[PBE] trigonal NbTaHfC₃ (space group P3m1), -3% [0001] uniaxial strain, lateral dimensions fixed: average nearest-neighbor distance = 2.232 Å, shortest C–neighbor distance in the first coordination shell = 2.211 Å, longest C–X distance (X = first-shell neighbor) = 2.283 Å